Calculated properties

* luzonite-type Ga₀.₇₅Al₀.₂₅As, Sc-for-Ga substitution, ordered alloy, chemical potentials referenced to the elemental phases: HSE (remark: a hybrid suits this metal reservoir poorly; not checked against measurements) formation energy with Fermi level in mid gap -0.66 eV, most stable charge with Fermi level in mid gap 0.00 e, formation energy with Fermi level at valence band top (charge 0) -0.66 eV
* monoclinic zirconium oxide, C-for-O substitution adjacent to an Al-for-Zr substitution, charge +2, spin 1/2, on the O site with 3 Zr at a mean 2.09 Å, about C1 symmetry, nucleus: O with 1 C at 1.34 Å and 2 Zr at 2.10 to 2.36 Å, 1.34 Å from the atom with the most spin: HSE isotropic ¹⁷O hyperfine coupling a -10.3 MHz, axial ¹⁷O hyperfine coupling b (A∥ = a + 2b) -18.6 MHz, quadrupole coupling eQVzz/h of ¹⁷O -6.96 MHz, field-gradient asymmetry η 0.59, net spin on the atom (in its Voronoi cell) 0.110 electrons, net s spin on the atom (in its PAW sphere) 0.002 electrons
* monoclinic HfO2 [P21/c], Nb on Hf's site next to Sn on Hf's site, charge -2, spin 1/2, about C1 symmetry, nucleus: O with 3 Hf at 2.07 to 2.32 Å and 1 Nb at 2.27 Å, 2.27 Å from the atom with the most spin: PBEsol on HSE06 geometries isotropic ¹⁷O hyperfine coupling a 0.26 MHz, axial ¹⁷O hyperfine coupling b (A∥ = a + 2b) -3.50 MHz, net spin on the atom (in its Voronoi cell) 0.036 electrons
* amorphous SiO₂ bearing 2.1 trimethylsiloxy (OSiMe3) groups and 2.1 OH per nm², surface O atom (bonded to Si, and to Hf of the adsorbate; 3.2 Å below the adsorbate-free surface's top heavy atom) beside reacted Hf(OMe)4 (turned into C4H13HfO4 (with H from the slab, on O)), adsorption density 0.69 nm⁻²: r2SCAN on r2SCAN+rVV10 geometries (remark: one small patch, and a learned potential made the glass; the surface is metastable, as it has a lower form; other products may be lower) Bader charge of O (ground state) -1.52 e, Bader charge of O (with the core hole, counting its charge) -0.86 e
* reaction Ir(C2H4)2(acac)* → Ir(CH3C(O)CC(CH3)O)(C2H4)2* + H* on Ir(211) precovered with 6.6 CH3 per nm², 1.82 nm² cell, acac: acetylacetonate: rev-vdW-DF2 (remark: this method missed its lab check on clean surfaces' barriers; the barrier may be far too high, as the path may not begin at the reactant's lowest pose; DFT didn't follow the whole path; it binds differently on the clean surface) energy of the transition state less that on the clean surface, both relative to the gas 3.15 eV
* amorphous In-Zn-O with In:Zn = 2:1, O atom (neighbours Zn at 1.89 Å (which has 4 O), In at 2.12 Å (5 O), Zn at 2.13 Å (5 O), In at 2.32 Å (6 O)), defect-free quenched configuration #7, spectral broadening 1 eV, measured ZnO peak used as the energy calibration standard: r2SCAN with a full core hole (remark: such values missed their lab check; a learned potential made the glass) onset of the O K-edge absorption (where the cross-section reaches 0.25 Mb) 531.67 eV, centroid of the O K-edge absorption (over 528 to 548 eV) 538.20 eV, peak energy of the O K-edge absorption (1st of 3 peaks) 533.7 eV, peak energy of the O K-edge absorption (2nd of 3 peaks) 536.4 eV, peak energy of the O K-edge absorption (3rd of 3 peaks) 546.1 eV
* SiMe3Cl adsorbed on fluorinated wurtzite ZnO(0001), with 5.6 bridging F per nm², undissociated, 0.92 molecules/nm²: r2SCAN+rVV10 (remark: the slab has an unscreened polarization field; at best metastable, as a reacted form is lower in r2SCAN+rVV10; a bond of the surface opens) deformation energy of the surface 0.17 eV, deformation energy of the adsorbate 0.08 eV, interaction energy of the deformed adsorbate and surface -1.27 eV, nonlocal dispersion term of the adsorption energy -0.38 eV
* amorphous In-Ga-O with In:Ga = 1:5, Ga atom (bonded to 5 O; 3.28 Å from the defect) at interstitial H (charge -1; as H on metal; nearest metals Ga at 1.5 Å, Ga at 2.3 Å, Ga at 2.9 Å, Ga at 3.3 Å and In at 3.4 Å): HSE06 on r2SCAN geometries (remark: such values missed their lab check; a learned potential made the glass; usually not the lowest form at this charge) quadrupole coupling C_Q of ⁷¹Ga -20.5 MHz
* aq. Cl₂ oxidation of In(OH)₂(H₂O)-PH₂ (In-P bond, InP cluster model), 3 more waters included explicitly, 1 mol dm⁻³ etchant, oxidation proceeds stepwise: PBE0-D3(BJ)/SMD//B3LYP-D4 (remark: this method missed its lab check; the change with temperature is unreliable; a lower path may exist; the metal has fewer neighbors than in many solids, so may react far more easily than its film; the metal may hold too few waters; ωB97M-V's barriers on metals are below measured ones) log10 of the Eyring rate per bond in s⁻¹ (80 °C, 1 mol/L of etchant) 11.2
* cyclo[CH(SiI₂)CHCHCHCH]* → cyclo[CH(SiI)CHCHCHCH]* + I* on the Mo/Si-terminated tetragonal MoSi₂(110) surface: harmonic transition-state theory on RPBE//rev-vdW-DF2 (remark: the saddle has no imaginary mode on a rigid slab) log10 of the forward rate constant in s⁻¹ (200 °C) 5.0, log10 of the forward rate constant in s⁻¹ (300 °C) 6.3, log10 of the forward rate constant in s⁻¹ (400 °C) 7.2, log10 of the backward rate constant in s⁻¹ (300 °C, per site at unit coverages) 5.6
* MoO₂Cl₂ on the clean rutile GeO₂(110) surface, undissociated, 0.93 molecules/nm²: r2SCAN+rVV10 shortest bond from adsorbate Mo to surface O 2.08 Å, shortest bond from adsorbate O to surface Ge 1.86 Å, largest change in Mo-O bond length on adsorption 0.149 Å, largest change in Mo-Cl bond length on adsorption 0.062 Å
* 4H-carborundum, native C interstitial adjacent to a Mg-for-Si substitution, at a cubic (k) Si lattice site, total spin moment 0 μB in the 0 charge state and 1 μB in the -1 charge state: r²SCAN (remark: such energies were too low in their lab check) vertical emission energy if radiative (electron capture at charge 0) 0.44 eV, vertical photoionization energy (electron release from charge -1) 1.78 eV, vertical emission energy if radiative (hole capture at charge -1) 0.83 eV, vertical photoionization energy (hole release from charge 0) 2.17 eV
* oxidative reaction between the ClO⁻ ion and the Si–H bond of Si(SiH₃)₂F–H (a molecular model of silicon) in aqueous medium, 3 more waters included explicitly, 1 mol dm⁻³ etchant, oxidation proceeds stepwise: ωB97M-V/SMD//B3LYP-D4 (remark: this method missed its lab check; the change with temperature is unreliable; only the oxidant's O transfer was searched, and its Cl transfer may be much faster) Gibbs energy barrier at 80 °C (largest rise from the reactants or any minimum reached first) 65.0 kJ/mol, log10 of the Eyring rate per bond in s⁻¹ (80 °C, 1 mol/L of etchant) 3.3
* V_N carrying 2 extra H atoms near the Al₂O₃/GaN(0001) heterointerface, distance from interface 2 6.2 Å, within GaN, (0001̄) N-face in contact with Al₂O₃: r²SCAN (remark: one site in one model; not checked against measurements) passivation reaction energy (negative if exothermic) exchanging atoms with H2 molecules (Fermi level at mid-gap of GaN) 0.23 eV
* AlN(101̄0) with 1 ML of NH₂ on Al and 1 ML of H on N (1 ML = one per top-layer atom of that element), C atom (bonded to 3 H and Ga; C-Ga 2.00 Å; one of 2 alike) of intact adsorbed GaMe3, adsorption density 1.08 nm⁻²: PBEsol ΔSCF on r2SCAN+rVV10 geometries (remark: not checked against measurements) core-level C 1s binding-energy shift (relative to C bonded to 3 H and Ga in gaseous GaMe3) -2.16 eV
* HfO₂ (polar orthorhombic, Pca2_1) co-doped with La on 3.12% and Y on 3.12% of cation sites, with charge-compensating vacancies on 1.56% of the O sublattice, zero stress, one Hf₃₀LaYO₆₃ special quasirandom structure (SQS): r2SCAN+rVV10 (remark: not checked against measurements) mean optical permittivity 4.70
* homogeneous gas reaction in which WBr₅ and SiH₂Cl₂ swap ligands to yield WHBr₄ and SiHBrCl₂: ωB97M-V//ωB97X-D3(BJ) (remark: not checked against measurements; strong spin-orbit coupling is left out) reaction enthalpy at 298 K -18.1 kJ/mol, Gibbs energy of reaction at 100 °C and 1 bar -23.6 kJ/mol, Gibbs energy of reaction at 200 °C and 1 bar -25.0 kJ/mol, Gibbs energy of reaction at 300 °C and 1 bar -26.2 kJ/mol, Gibbs energy of reaction at 400 °C and 1 bar -27.5 kJ/mol
* W(110) + 10.6 I/nm² (adsorbed on the bare surface), surface unit cell of 0.85 nm²: rev-vdW-DF2//r2SCAN+rVV10 (remark: a rebuilt layer, which a real surface needn't reach; r2SCAN+rVV10 missed its lab check on level shifts) work function 5.37 eV, change in work function from the unmodified surface 0.37 eV
* 2-atom In cluster on the clean buckled-dimer Si(100)-p(2×2) surface, lowest-energy structure found, unreacted with the surface: HSE06+D3(BJ)//r2SCAN+rVV10 (remark: the same calculation in r2SCAN+rVV10 missed its lab check) binding energy per atom against isolated adatoms (positive if bound) 0.39 eV, energy to detach one atom as an isolated adatom 0.78 eV, binding energy per atom against free atoms (positive if bound) 3.08 eV
* V_O filled by one H in amorphous In-Sb-O, In:Sb = 5:1: DD-PBE0 (remark: a learned potential made the glass; not checked against measurements; some of its traps are shallow in r2SCAN, and may ionise in a larger cell) standard deviation over sites of the transition level (+1/-1) 0.11 eV, standard deviation over sites of the transition level (+1/-1, after any downhill hop at each charge) 0.17 eV
* gaseous Co(CO)2(NO), name: dicarbonyl(nitrosyl)cobalt: binary-encounter-Bethe (BEB) theory on G0W0 levels//ωB97X-D3(BJ) (remark: not checked against measurements; spin-contaminated) total electron-impact ionization cross section at 70 eV 12.7 Å², total electron-impact ionization cross section at 100 eV 13.2 Å², total electron-impact ionization cross section at 200 eV 11.8 Å², total electron-impact ionization cross section at 500 eV 7.77 Å², total electron-impact ionization cross section at 1000 eV 4.95 Å²
* clean Cu(110), ordered monolayer of the phosphonic acid C10H6F17O3P (R-PO(OH)2 → RPO3H* + ½ H2, R = 1H,1H,2H,2H-perfluorodecyl), areal density 2.79 nm⁻², 1-molecule supercell: optB88-vdW on rev-vdW-DF2 geometries (remark: this kind of calculation missed its lab check; such changes were mostly too negative; noisy by about 0.05 eV; a thicker slab binds a little more weakly) change in work function on coating 0.12 eV
* ordered Hf₀.₅Zr₀.₅O₂ [Cmmm], Er-for-Hf substitution: DD-RSH-CAM (remark: a lower state may be missing; the carriers may be the host's own; a charge may not be stable; this method missed its lab check; 4f levels left out) transition level above valence band (+1/0) 1.02 eV
* diamond (carbon), Y on a lattice site, charge +2, spin 3/2, about C3v symmetry, nucleus: C with 3 C at 1.48 to 1.51 Å and 1 Y at 2.00 Å, with the most spin, mean of 3 alike: HSE (remark: the ground state is unsure) principal ¹³C hyperfine value (smallest in size) 16.7 MHz, principal ¹³C hyperfine value (middle in size) 17.0 MHz, principal ¹³C hyperfine value (largest in size) 86.2 MHz, core-polarization part of the isotropic ¹³C hyperfine coupling -27.2 MHz